Formula, Space group, System, Theory, Result
Ca2Al2Te5, P-3m1, -, LDA, hole mass (harmonic mean over directions) 0.412 m_e
Bi2YS4Cl, C2/m, in the unit cell of Bi2InS4Cl, LAK, hole mass (harmonic mean over directions) 0.820 m_e
SbOBr (antimony oxybromide), P4/nmm, "biaxial ε∥ = +1.5%, (001) plane", r2SCAN+rVV10, "hole mass (harmonic mean over directions) 0.737 m_e; energy relative to the unstrained cell 4.495 meV/atom; mean in-plane stress, positive in tension 2.439 GPa"
Zn2OS, I-42d, -, r2SCAN, hole mass (harmonic mean over directions) 0.549 m_e